formula  symmetry  system  functional  remark  result
initially bare diamond(100), with symmetric dimers (2×1), then modified (added F: 15.8 per nm²)  -  recoil ejection of F from the surface, kick along the outward normal to the F atom, which has 1 F-C bond to the surface and is outermost, 1.01 nm² cell at 0 K  r²SCAN  -  d(F–C) for the bond to the surface before the kick 1.36 Å; Bader effective charge of the struck fluorine atom before momentum transfer -0.63 e
wurtzite AlN  P6₃mc, No. 186  zinc substituting for aluminum next to zinc substituting for aluminum, charge -1, spin 1/2, about Cs symmetry, nucleus: Zn with 4 N at 1.99 to 2.04 Å, part of the defect, 2.03 Å from the atom with the most spin  HSE06  the isotropic part lacks core polarization  isotropic part of the zinc-67 hyperfine coupling -30.2 MHz; ⁶⁷Zn dipolar hyperfine coupling T (A∥ = a_iso + 2T) 4.83 MHz
rhombohedral BaO₃Ti  -  palladium substituting for barium  HSE06  -  minimum Pd–O interatomic distance in charge state -1 2.18 Å; off-centre displacement of the Pd atom at charge -1 0.55 Å; minimum Pd–O interatomic distance in charge state -2 2.63 Å; off-centre displacement of the Pd atom at charge -2 0.44 Å
HfO₄Zr  Pc, No. 7  carbon substituting for oxygen next to yttrium substituting for hafnium, an ordered alloy, in its lowest form at each charge  HSE06  not checked against measurements  lowest principal value of the elastic dipole tensor for q = -1, EF = E_VBM (positive = expansive) 7.2 eV; intermediate principal value of the force dipole tensor (elastic dipole, positive for dilation of the crystal) in the -1 charge state, EF at the valence band top 11.2 eV; largest principal elastic dipole component, q = -1, Fermi level referenced to and set at the VBM (positive sign for lattice dilation) 23.9 eV
ZrSiO4  I41/amd  P on Si's site next to a vacancy of Zr, charge -1, C1 symmetry, atom: the defect's P, with 4 O as neighbours  r²SCAN  -  maximum eigenvalue of the atom's 3×3 on-site Hessian block (all other atoms frozen) 75.7 eV/Å²; intermediate principal value of the onsite force-constant tensor Φii (all other atoms clamped) 63.4 eV/Å²; minimum principal value of the onsite force-constant tensor Φii (all other atoms clamped) 46.5 eV/Å²
amorphous GaZnO_x (Ga/Zn = 1/5)  -  Zn atom (neighbours O at 1.90, 1.92, 2.00 and 2.19 Å; nearest metal Ga at 3.06 Å; 2.63 Å from the defect) at interstitial H (charge +1; as a hydroxyl; nearest metals Zn at 2.4 Å, Ga at 2.5 Å, Zn at 2.6 Å, Ga at 2.6 Å and Zn at 2.8 Å)  HSE06 ΔSCF on r2SCAN geometries  not checked against measurements; a learned potential made the glass; without the cell's charged background, about 0.2 eV higher per unit of positive charge  Zn 2p core-level binding energy shift relative to the Zn average in the defect-free film 0.52 eV
O-site vacancy near the SiO₂ (nitrided)/SiC (4H, polar faces) interface  -  0.4 Å into the amorphous SiO2 from interface 1, the Si face, (0001), of 4H-SiC against nitrided SiO2, total charge 0, reaction: Si-Si + NH3 → Si-NH2 + H-Si  r2SCAN+rVV10 + transition-state theory with a kT/h prefactor  one path at one site in one model; an end point may not be fully relaxed; may include a change elsewhere in the stack; not checked against measurements  decadic logarithm of the ZPVE-corrected rate constant of the reverse reaction in s⁻¹ at 125 °C -4.2; decadic logarithm of the ZPVE-corrected rate constant of the reverse reaction in s⁻¹ at 400 °C 3.0
O vacancy with 2 N in place of 2 O beside it near the interface of amorphous Al₂O₃ on amorphous InGa₃Zn₂O₈  -  0.7 Å into the amorphous Al2O3 from interface 1  HISS  one site in one model; a metastable level in HSE06; the defect moves or rebonds away from this site; includes a wider rearrangement of the stack; an unsure charge correction; a broken-symmetry spin state; the same calculation in HSE06 missed its lab check  +5/+4 CTL referenced to the VBM of amorphous InGa₃Zn₂O₈ 1.03 eV
amorphous Si₂N₂O with one added Ge atom  -  charge 0, mean over cells' lowest sites  PBEsol on r2SCAN geometries  not checked against measurements; a learned potential made the glass; the guest binds to a flaw of the glass in some cells  solution energy relative to bulk Ge 1.32 eV; E_sol vs. isolated Ge atom -2.83 eV
TiSi₂O₆ in the amorphous state  -  one NO molecule  transition-state theory on PBE0-D3(BJ) on r2SCAN+rVV10 geometries  not checked against measurements; a learned potential made the glass; the search can miss sites where the gas takes an electron or reacts; may hold only below about 10^5 Pa; uncertain by an order of magnitude or more; a real film may be far more permeable; in some cells the top is approximate, as no saddle converged  log10 of the permeation coefficient in mol/(m·s·Pa) (low-pressure limit, 25 °C, median of 5 cells) -31.6
aqueous cleavage of the Ti-N bond of Ti(OH)3-NHTi(OH)3 (a cluster model of the oxidised surface of a nitride of Ti) by two HF  -  3 further explicit waters, etchant at 1 mol/L, its parts already together, a path on which the metal first binds the new group  LC-ωPBE-D3(BJ)/SMD//B3LYP-D4  this method missed its lab check; the change with temperature is unreliable; the metal has fewer neighbors than in many solids, so may react far more easily than its film; the metal may hold too few waters; ωB97M-V's barriers on metals are below measured ones; forms with a further bridge, which can be much lower, were left out  log10 of the per-bond transition state theory rate in s⁻¹ at 80 °C with 1 M preformed etchant complex 6.9
clean monoclinic ZrO₂(1̄11) substrate after SiCl₂ adsorption  -  coverage 0.75 per nm², intact  rev-vdW-DF2//r2SCAN+rVV10  not checked against measurements  adsorption energy E_ads (negative = exothermic) -2.69 eV
the reaction SiF4* → SiF3* + F* on Co/Si-terminated CoSi2(110)  -  -  optB88-vdW//rev-vdW-DF2  not checked against measurements  energy of reaction with all species adsorbed separately -0.41 eV
α-quartz SiO₂(101̄0) with 7.6 × 10¹⁴ vicinal silanols cm⁻²  -  etch step (*O)3SiF + HF(g) + HF(g) → (*O)2SiF2 + *OH + HF(g) (HF breaking the Si-O back bond, with a second HF as the proton's relay), 1.31 nm² cell  r2SCAN+rVV10  this method missed its lab check on barriers; a lower path may exist; the reference surface relaxed to a lower form  Ea (from the adsorbed state) 2.14 eV; TS energy relative to isolated reactants 0.77 eV; backward activation energy Ea,b (adsorbed products as reference) 1.12 eV
XeF2 adsorbed on Si(111), with one CH3 on each top Si atom  -  coverage 0.87 per nm², intact  r2SCAN+rVV10  the gap nearly closes, so it's sensitive to the cell and method; at best metastable, as a reacted form is lower in r2SCAN+rVV10  surface deformation energy 0.00 eV; adsorbate distortion energy 0.00 eV; interaction energy of adsorbate and substrate frozen in their adsorbed geometries -0.23 eV; nonlocal correlation contribution to the adsorption energy (dispersion) -0.15 eV; zero-point vibrational energy difference upon adsorption 0.01 eV; highest harmonic ν̃ of the adsorbate 538 1/cm
diffusion of the pair of substitutional S and a vacancy on Si sites along the Σ3 (111)[1-10] symmetric tilt grain boundary in fluorite NiSi2  -  -  r²SCAN  not checked against measurements  diffusion barrier along [11̄0] 1.85 eV; diffusion barrier along [112̄] 1.85 eV; excess migration barrier over bulk for the easiest direction 0.29 eV; migration barrier in the easiest direction minus the bulk's, plus the segregation energy 0.20 eV
Ni₃Si  Pm3̄m, No. 221  aluminum diffusing interstitially  r²SCAN  -  Bader charge on Al in the most stable configuration 2.23 e; Al magnetic moment in the lowest-energy configuration 0 μ_B; defect-induced volume change upon relaxation, lowest-energy state 21.9 Å3; shortest Al-Ni distance in the lowest-energy state 2.30 Å; shortest Al-Si distance in the lowest-energy state 2.60 Å
HF-assisted B–F bond hydrolysis in aqueous [BF₃-F]⁻  -  3 further explicit waters, etchant at 1 mol/L, direct path with no adduct  ωB97M-V/SMD//B3LYP-D4  this method missed its lab check  reactant complex (RC) electronic energy relative to infinitely separated reactants -27.9 kJ mol⁻¹; E_rel(TS) vs. separated reactants, B-O forming, B-F breaking, 3 H transferred 96.7 kJ mol⁻¹; product complex (PC) electronic energy relative to infinitely separated reactants -4.7 kJ mol⁻¹
4H-CSi  -  beryllium substituting for silicon next to a fluorine interstitial defect, 4H polytype, charge 0, Cs symmetry, atom: the defect's F, with 1 C and 1 Be as neighbours  r²SCAN  -  valence angle ∠(C–F–Be) 129 °
the aqueous cleavage of the Si-N bond of SiF3-N(CH3)2 (a cluster model of SiCN) by F⁻  -  3 further explicit waters, etchant at 1 mol/L, associative path  ωB97M-V/C-PCM//B3LYP-D4  this method missed its lab check; the change with temperature is unreliable; rough, as its top isn't a saddle; ωB97M-V's Si-N barriers are far below those from measured etch rates  log10 of the reaction rate per bond in 1/s from the Eyring equation at 80 °C with 1 M etchant 4.5
the gas-phase insertion W(CH3)6 + SiF2 → W(SiF2CH3)(CH3)5  -  -  ωB97M-V//ωB97X-D3(BJ) (ωB97X-V for some structures)  this method missed its lab check on activation energies  activation enthalpy at 298 K relative to the separated reactants on the singlet surface 0.1 kJ mol⁻¹
In-Ga-Zn oxide (amorphous, 1:4:1 metal atomic ratio)  -  O atom (bonded to 2 Ga and 1 Zn; to 2 Ga without the defect; 3.93 Å from the defect) at an O vacancy with one H 2.5 Å away (charge +1; as H on metal; the missing O was bonded to 3 Ga; the metals nearest to the vacant site are Ga at 1.8 Å, Ga at 2.2 Å, Ga at 2.3 Å, Zn at 2.8 Å and Ga at 3.1 Å)  r²SCAN  such values missed their lab check; a learned potential made the glass  oxygen-17 quadrupolar coupling C_Q -4.67 MHz; electric-field-gradient (EFG) asymmetry η 0.45
vacant O site in amorphous Ga–Sn–Zn oxide (Ga:Sn:Zn = 1:2:4)  -  mean over 4 sites with 1 Sn + 3 Zn around the O site, Fermi level at the conduction band minimum, against ½O2  HSE06  a learned potential made the glass; not checked against measurements  E_form, charge state +2 3.18 eV
antiferrodistortive O₃SrTi  -  sodium substituting for strontium next to sodium substituting for strontium, charge -1, spin 1/2, about C1 symmetry, nucleus: Sr with 12 O at 2.63 to 2.92 Å, 2.92 Å from the atom with the most spin  HSE06  this charge is never the stable one; some of the distortion may be the host's own; the isotropic part lacks core polarization  strontium-87 Fermi-contact hyperfine coupling 3.59 MHz; axial part (A∥ − A_iso)/2 of the ⁸⁷Sr hyperfine interaction -0.15 MHz